Simulation summary

r2SCAN+rVV10 predicts that C24H30O18P6Tb2 (P-1, triclinic) has an electrons per atom (filled shells, Tb 5d) of 1.1, a band centre from the valence band top (filled shells, Tb 5d) of -4.33 eV, an electrons per atom (filled shells, H 1s) of 0.6, a band centre from the valence band top (filled shells, H 1s) of -5.74 eV, an electrons per atom (filled shells, C 2p) of 3.0 and a band centre from the valence band top (filled shells, C 2p) of -4.46 eV.

r2SCAN+rVV10 predicts that Ba2CeS6U (P2_1/c, monoclinic) has an electrons per atom (filled shells, Ba 5p) of 6.0, a band centre from the valence band top (filled shells, Ba 5p) of -13.49 eV, an electrons per atom (filled shells, Ce 5d) of 1.9, an electrons per atom (filled shells, Ce 4f) of 1.2, a band centre from the valence band top (filled shells, Ce 4f) of -0.42 eV and an electrons per atom (filled shells, U 6d) of 2.7.

r²SCAN predicts that Cu2Au6Ga (P42/mnm) has an electrons per atom (filled shells, Cu 3d) of 9.8, a band centre from the Fermi level (filled shells, Cu 3d) of -2.47 eV, an electrons per atom (filled shells, Au 5d) of 9.7, a band centre from the Fermi level (filled shells, Au 5d) of -4.77 eV, an electrons per atom (filled shells, Ga 4s) of 1.4 and a band centre from the Fermi level (filled shells, Ga 4s) of -7.32 eV.

r²SCAN predicts that Pt3SrZn2 (P6/mmm, hexagonal) has an electrons per atom (filled shells, Pt 5d) of 9.3, a band centre from the Fermi level (filled shells, Pt 5d) of -3.15 eV, an electrons per atom (filled shells, Zn 3d) of 10 and a band centre from the Fermi level (filled shells, Zn 3d) of -7.38 eV.